DFT results

## polar Pca2₁ phase of ZrO$_{2}$ with 3.12 cat.% Ca and compensating vacancies on 1.56% of O sites, (111) film biaxially strained by 0%, one Zr$_{31}$CaO$_{63}$ SQS, P reversal in 32 f.u., lowest path found, path unconstrained
PBEsol results
remark: not checked against measurements
polarization switching barrier: 26.8 meV per formula unit

## Si(100)-(2×1), with one H on each dimer atom versus methylated amorphous SiO2 (a model of SiOCH), with 2.8 Si-CH3 and 1.4 OH per nm², initial uptake of tricarbonyl(2,3-dimethylbutadiene)ruthenium with no inhibitor, precursor pressure at the surface 10 Pa
transition-state theory on HSE06-D3(BJ)//r²SCAN+rVV10 (no better than guessing on published processes) results
remark: r2SCAN+rVV10 missed its lab check on sticking probabilities; first steps on ideal surfaces, not a film's selectivity; one patch of a glass that a learned potential made; the slab may have a lower form; this approach missed its lab check on selectivity; uptake on SiOCH may be too low
decadic logarithm of the rate of uptake on H-terminated Si normalised to that on SiOCH (150 °C): -2.2

## clean Co(0001), reaction Ru(EtCp)2 → C14H17Ru* + H* (by C-H scission; Ru(EtCp)2 = bis(ethylcyclopentadienyl)ruthenium), slab cell with a surface area of 0.84 nm²
RPBE//r²SCAN+rVV10 results
remark: r2SCAN+rVV10 missed its lab check on barriers; a lower, reacted state exists; crowded by its periodic images; the saddle may be that of another motion
activation barrier relative to the adsorbed state: 1.28 eV

## w-AlN:B with B at 8.33% of cation sites, (0001) monodomain film, in-plane biaxial strain -3%, a single quasi-random Al$_{44}$B$_{4}$N$_{48}$ configuration
r²SCAN+rVV10 results
clamped-ion piezoelectric constant e33: -0.60 C m⁻²
e33^int: 1.30 C m⁻²
elastic constant C33 without internal-strain relaxation: 559 GPa

## BHOC(CH$_{3}$)(CHC(CH$_{3}$)(O)) on Mo(110)
rev-vdW-DF2 results
d$_{min}$(B–Mo), adsorbate B to surface Mo: 2.17 angstrom
d$_{min}$(H–Mo), adsorbate H to surface Mo: 1.89 angstrom
d$_{min}$(C–Mo), adsorbate C to surface Mo: 2.21 angstrom
d$_{min}$(O–Mo), adsorbate O to surface Mo: 2.10 angstrom
B–H bond length in the adsorbate: 1.31 angstrom
B–O bond length in the adsorbate: 1.38 angstrom

## CH$_{2}$CF$_{2}$ adsorbed on the Ir(111) surface
r²SCAN+rVV10//rev-vdW-DF2 results
remark: the same calculation in rev-vdW-DF2 missed its lab check on binding energies
harmonic-oscillator adsorption free energy at 10 Pa, 200 °C: -0.42 eV
harmonic-oscillator adsorption free energy at 10 Pa, 300 °C: -0.15 eV
harmonic-oscillator adsorption free energy at 10 Pa, 400 °C: 0.11 eV

## 2-atom Ir cluster on the bare MgO(100) surface, lowest-energy structure found, unreacted with the surface
PBEsol results
remark: the same calculation in r2SCAN+rVV10 missed its lab check
energy released per atom when isolated adatoms aggregate into the cluster (positive if exothermic): 1.41 eV
binding energy of one atom to the rest of the adsorbed cluster, relative to an isolated adatom (positive if bound): 2.82 eV
energy per metal atom referenced to the bulk phase of the metal: 4.55 eV
binding energy per atom relative to free atoms (positive = bound): 3.83 eV

## Ru(0001) with one hcp-bound O atom per four top-layer Ru atoms (2×2 periodicity), O atom (in C9H9O3Ru; bonded to C) of the adsorbed product of the step Ru(dmbd)(CO)3 → C9H9O3Ru* + H* (Ru(dmbd)(CO)3 dissociates at a C-H bond of one of the diene's methyls; dmbd = 2,3-dimethylbutadiene), coverage 0.99 × 10¹⁴ cm⁻²
RPBE ΔSCF on r²SCAN+rVV10 geometries results
remark: its lab check passed, but had no case like this; the product may have lower forms
binding energy E$_{b}$ of the oxygen 1s level with respect to the Fermi energy after calibration to one experimental line: 533.06 eV

## SiH$_{2}$I adsorbed on the (111) facet of NiSi$_{2}$ with Si as the terminating layer
RPBE//rev-vdW-DF2 results
remark: the same calculation in rev-vdW-DF2 missed its lab check
formation energy referenced to gas-phase SiH$_{4}$, HI and H$_{2}$: -0.93 eV

## α-cristobalite SiO$_{2}$(101) with single silanols (one OH per surface Si) at 4.9 per nm², reaction O-H* + AlEt3 → O-AlEt2* + C2H6 (first ligand exchange), lateral cell area of 1.63 nm²
transition-state theory on ωB97M-V//r²SCAN+rVV10 with a CCSD(T) cluster correction results
remark: r2SCAN+rVV10 missed its lab check on barriers
log10(k/s⁻¹) from the adsorbed state at 100 °C: 4.6
log10(k/s⁻¹) from the adsorbed state at 200 °C: 6.3
log10(k/s⁻¹) from the adsorbed state at 300 °C: 7.4
log10(k/s⁻¹) from the adsorbed state at 400 °C: 8.2

## monoclinic HfO2 (P21/c), H on O's site, threefold O site, charge -1, H relaxed off the site, no free-carrier scattering, 1e20 defects/cm³
PBEsol (partly with r²SCAN force constants) + T-matrix and Boltzmann transport results
remark: the same calculation in r2SCAN missed its lab check on dopants that give free carriers; the change in the bonds probably reaches beyond the atoms calculated; the host's anharmonic force constants fit less well than usual; rough, as an atom is too loosely held to be harmonic
average defect scattering rate of 1.5 THz phonons from mass contrast alone: 0.0086 ns⁻¹
average defect scattering rate of 2 THz phonons from mass contrast alone: 0.025 ns⁻¹
average defect scattering rate of 3 THz phonons from mass contrast alone: 0.12 ns⁻¹
average defect scattering rate of 4 THz phonons from mass contrast alone: 0.61 ns⁻¹
average defect scattering rate of 6 THz phonons from mass contrast alone: 7.4 ns⁻¹
average defect scattering rate of 8 THz phonons from mass contrast alone: 31 ns⁻¹

## the first transition state in the aqueous cleavage of the Ge-Ge bond of Ge(OH)3-GeH3 (a cluster model of germanium) by HF, 3 further explicit waters, etchant at 1 mol/L, associative path; at this point: Ge-F forms and H transfer
B3LYP-D4/C-PCM results
d(Ge–Ge) for the bond to the leaving group: 2.430 angstrom
imaginary frequency (absolute value): 127 cm-1
germanium–fluorine separation along the forming bond: 2.371 angstrom
angle between the incoming and leaving groups at the reaction center: 76 degrees

## an isolated pair of neutral Se and Pb atoms, lowest electronic state found, classical scattering by the repulsive part of the potential, by centre-of-mass energy
scalar-relativistic ωB97M-V results
remark: not checked against measurements
diffusion cross-section Q⁽¹⁾ at E = 100 eV: 5.15 Å²
diffusion cross-section Q⁽¹⁾ at E = 300 eV: 3.35 Å²
diffusion cross-section Q⁽¹⁾ at E = 1000 eV: 1.92 Å²
diffusion cross-section Q⁽¹⁾ at E = 3000 eV: 1.05 Å²

## t-phase (P42/nmc) ZrO$_{2}$ with Al and Sc dopants on 3.12% and 3.12% of the cation sites and compensating vacancies on 1.56% of the O sublattice, relaxed lattice parameters and positions (zero stress), one Zr$_{30}$AlScO$_{63}$ SQS, no configurational averaging
r²SCAN results
remark: not checked against measurements
shortest lattice parameter of the pseudocubic cell: 5.083 angstrom
pseudocubic lattice parameter b$_{pc}$, with a$_{pc}$ ≤ b$_{pc}$ ≤ c$_{pc}$: 5.084 angstrom
longest pseudocubic lattice constant: 5.201 angstrom

## the aqueous cleavage of the Si-N bond of Si(OH)3-NHSi(CH3)3 (a cluster model of SiCN) by water, 3 further explicit waters, in pure water, associative path
r²SCAN-D4/SMD//B3LYP-D4 results
remark: this method missed its lab check
G(reactant complex) − G(separated reactants) at 25 °C: 4.5 kJ mol⁻¹
G(TS1) − ΣG(isolated reactants) at 25 °C (Si–O bond formation and 2 H transfers): 68.0 kJ mol⁻¹
relative Gibbs energy of the intermediate adduct (25 °C, separated reactants taken as zero): 16.0 kJ mol⁻¹
ΔG of TS2 vs. separated reactants (Si–N cleavage, 25 °C): 20.2 kJ mol⁻¹
Gibbs free energy of the product complex relative to the separated reactants at 25 °C: -32.7 kJ mol⁻¹

## V3B2 (P4/mbm), r2SCAN structure
LAK + Boltzmann transport with a constant mean free path results
remark: the same calculation in r2SCAN missed its lab check
single-band carrier concentration at 295 K from the absolute value of the mean R$_{H}$: 2.21 ×10²² cm⁻³
carrier Hall mobility normalised to a mean free path of 1 nm at 295 K: 2.00 cm2/V·s

## Ni(dmap)2 adsorbed on Ni(111), dmap: 1-dimethylamino-2-propoxide
detailed balance with unit sticking on r²SCAN+rVV10//rev-vdW-DF2 results
remark: the same calculation in rev-vdW-DF2 missed its lab check on binding energies
log10 k$_{des}$ (s⁻¹) at 200 °C: -13.4
log10 k$_{des}$ (s⁻¹) at 300 °C: -7.9
log10 k$_{des}$ (s⁻¹) at 400 °C: -4.1

## amorphous InGaZnO$_{4}$ surface at a coverage of 6.9 OH per nm², surface Ga atom (bonded to 5 O; 4.4 Å below the adsorbate-free surface's top heavy atom) beside intact adsorbed Si2Cl6, coverage 0.86 × 10¹⁴ cm⁻²
HSE06 ΔSCF on r²SCAN+rVV10 geometries results
remark: its lab check passed, but had no case like this; one small patch, and a learned potential made the glass; the surface is metastable, as it has a lower form; at best metastable, as a reacted form is lower; a bond of the surface opens
Ga 2p3/2 CLS relative to the substrate component: -0.03 eV

## NiAl (Pm-3m), free-standing 0.74 nm thick (111) film, 9 atomic layers, both faces Al-terminated, 300 K, current along [1-21]
r²SCAN results
remark: not checked against measurements
ballistic conductance normalised to width: 9.08 G₀/nm
Sharvin conductance per unit cross section G$_{Sh}$/A: 0.946 ×10¹⁵ S/m²
ballistic G/A as a fraction of the bulk value: 0.904
ratio of electrical conductivity to that of the bulk for a common constant relaxation time: 0.675

## Ag$_{2}$LiGe (Fm-3m), structure optimized with r2SCAN
PBEsol + Boltzmann transport with a constant relaxation time results
remark: the same calculation in r2SCAN missed its lab check on Hall coefficients for a constant mean free path
ordinary Hall coefficient for ω$_{cτ}$ ≪ 1 at 295 K (R$_{H}$ < 0 for electrons): 1.72 ×10⁻¹⁰ m³/C

## amorphous SiO2 on amorphous InGaZnO4, Si atom (bonded to 4 O at 1.58 to 1.76 Å; 3.0 Å from the defect's centre; 5.4 Å into the amorphous SiO2 from the interface) at an O vacancy (charge +2; 3.0 Å into the amorphous SiO2 from the interface) in a stack
HSE06 ΔSCF results
remark: atoms' shifts narrowly missed their lab check; one small model of the interface; includes a wider rearrangement of the stack; atoms move off their sites; the frozen core made Si's shifts 12% too large in test molecules; not converged with the cell's size
Si 2p core-level shift with respect to the mean binding energy in the interior of a-SiO$_{2}$ without the defect: 1.95 eV

## formation of SiH(ONH$_{2}$)(SiH$_{3}$)$_{2}$ and H$_{2}$ from NH$_{2}$OH and SiH$_{2}$(SiH$_{3}$)$_{2}$ in aqueous solution, 1 M in pure H2O, no dissociation, no explicit solvent waters
r²SCAN-D4/SMD//B3LYP-D4 results
remark: checked against only a few measurements
ΔG$_{rxn}$ at 25 °C: -38.4 kJ mol⁻¹

## gas-phase dissociative ionization e⁻ + ZnCl(NEtMe) → ZnCl⁺ + NEtMe + 2 e⁻
r²SCAN-D4//ωB97X-D3(BJ) results
remark: not checked against measurements
thermochemical threshold at 0 K: 11.82 eV

## gaseous [AlF3]2, name: aluminium trifluoride dimer
binary-encounter-Bethe (BEB) theory on Hartree-Fock orbitals with an ωB97M-V threshold results
remark: not checked against measurements; its ionization threshold is unsure
Maxwell-averaged electron ionisation rate coefficient ⟨σv⟩ at T$_{e}$ = 2 eV: 1e-17 m³/s
Maxwell-averaged electron ionisation rate coefficient ⟨σv⟩ at T$_{e}$ = 3 eV: 2.2e-16 m³/s
Maxwell-averaged electron ionisation rate coefficient ⟨σv⟩ at T$_{e}$ = 5 eV: 3.2e-15 m³/s
Maxwell-averaged electron ionisation rate coefficient ⟨σv⟩ at T$_{e}$ = 10 eV: 3.1e-14 m³/s